InZn2Ba4 [R-3m], (10-11) surface, 9.8 Å slab by MS-PBEl → electronic density of states near the Fermi level (within about 0.2 eV) 0.856 states/eV per atom
HfSc2Mg [P4/mmm], (110) surface, 6.8 Å slab by PBEsol → surface energy γ 1.34 J/m^2
Bi3Mg4Cs [P4/mmm], Zn-on-Mg substitution, 1 out of 16 by PET-MAD-S 1.6 (machine-learned potential) → ΔE_sub 0.83 eV
TaPt2S2Se4 [Cm], neutral S-on-Se antisite (site 3 of 4), 27-atom cell, from the pure elements by optB88-vdW (remark: doubtful: it includes the strain energy of another functional's geometry) → E_form -0.33 eV